| compound | space group | system | functional | remark | result | expt. |
|---|---|---|---|---|---|---|
| cubic PbHfO3 | Pm-3m | - | PBE | - | formation energy -2.57 eV per atom | - |
| In2AlPAs2 | Cm, monoclinic | under 8 GPa pressure | PBE | - | hole mass (harmonic mean over directions) 0.171 m_e | - |
| NiFe | Pm-3m, cubic | - | rSCAN | doubtful: it includes the strain energy of another functional's geometry | energy relative to the CuPt type structure 41.34 meV/atom | - |
| Zn2Hg2S3Se | R3m, rhombohedral | - | MACE-MPA-0 (machine-learned potential) | - | shear modulus (Hill average) 20.09 GPa; Young's modulus (Hill average) 53.65 GPa; elastic constant C11 83.44 GPa; elastic constant C12 38.26 GPa; elastic constant C13 34.86 GPa; elastic constant C33 106.9 GPa | - |
| Li2CrSe2 | P-4m2, tetragonal | - | HSEsol | - | magnetic moment 0.80 μB per atom | - |
| Ge5Si3 | P3m1, trigonal | uniaxial strain ∥ [1-100]: +2.4% | GFN1-xTB (tight binding) | without LO-TO splitting | highest zone-center phonon 419 cm⁻¹ | - |
| Cd5SeTe4 | R3m, rhombohedral | - | Stillinger-Weber (force field) | - | shear modulus (Hill average) 21.52 GPa; Young's modulus (Hill average) 55.63 GPa; elastic constant C11 75.50 GPa; elastic constant C12 30.56 GPa; elastic constant C13 27.70 GPa; elastic constant C33 78.59 GPa | - |
| Hf7CN6 | R-3m, rhombohedral | (0001) plane strained biaxially by +1% | r2SCAN | - | strain normal to the (0001) plane -0.779 % | - |
| InAl2N3 | Cm, monoclinic | +1.6% equibiaxial strain in (100), other strain components zero | PBE | doubtful | hole mass (harmonic mean over directions) 1.152 m_e | - |
| Cu6SnGe | Pmm2, orthorhombic | - | PET-MAD-S 1.6 (machine-learned potential) | - | volume 13.2 Å³ per atom | - |
| Cu | Fm-3m, cubic | - | LDA | - | elastic constant C44 98.49 GPa | C44 = 75 GPa (from elastic measurements) |
| GaAlB2N4 | Cm | +2.4% biaxial strain in the (001) plane, other dimensions held | PBEsol | - | calculated band gap 3.77 eV | - |
| InGaS2 | R3m | - | GW (G₀W₀@PBE) | - | calculated smallest direct gap 1.870 eV | - |
| Mg3ZnO4 | R-3m, rhombohedral | (0001) plane strained biaxially by -1% | PBE | - | lattice constant a 2.992 Å; lattice constant c 29.68 Å; density 4.380 g/cm³; mean distance to the nearest neighbour 2.115 Å; shortest distance from O to its first shell of neighbours 2.102 Å; longest distance from O to its first shell of neighbours 2.157 Å | - |
| HfGe2SiO8 | Pm, monoclinic | - | r2SCAN | - | formation energy -2.54 eV per atom | - |
| PtPdSi | F-43m | - | r2SCAN | - | lowest optical phonon at the zone centre (negative if imaginary) 178.8 cm⁻¹ | - |
| Al3GaS6 | R3, rhombohedral | - | WC | - | volume 17.7 Å³ per atom | - |
| Si3GeSn2 | Imm2 | +0.8% uniaxial strain along [001] | PBEsol | - | density of states within about 0.2 eV of the Fermi level 0.100 states/eV per atom; energy relative to the unstrained cell 0.398 meV/atom; uniaxial stress, positive in tension 0.604 GPa | - |
| CoCuSn8 | C222, orthorhombic | - | optB86b-vdW | - | density of states within about 0.2 eV of the Fermi level 0.501 states/eV per atom | - |
| Cs2RbI3 | I4/mmm, tetragonal | uniaxial strain ∥ [001]: +1.5% | HSE06@PBE | - | calculated band gap 4.83 eV | - |
| BiRuAl2O6 | R3, rhombohedral | using the BiRuFe2O6 cell parameters | PBE | - | mean distance to the nearest neighbour 1.975 Å; mean distance from the Al site to its first shell of neighbours 1.966 Å | - |
| Ba3HfSn2O9 | P4/mmm, tetragonal | -3% equibiaxial strain in (001), other strain components zero | HSE06@PBE | - | calculated smallest direct gap 4.089 eV | - |
| MoRu3 | P63/mmc, hexagonal | (0001) plane strained biaxially by +3% | r2SCAN | - | lattice constant a 5.624 Å; lattice constant c 4.240 Å; density 11.41 g/cm³; mean distance to the nearest neighbour 2.664 Å; shortest distance from Ru to its first shell of neighbours 2.664 Å; longest distance from Ru to its first shell of neighbours 2.829 Å | - |
| InAg3 | Fm-3m, cubic | using the InSn3 cell parameters | LDA | - | density of states within about 0.2 eV of the Fermi level 0.374 states/eV per atom | - |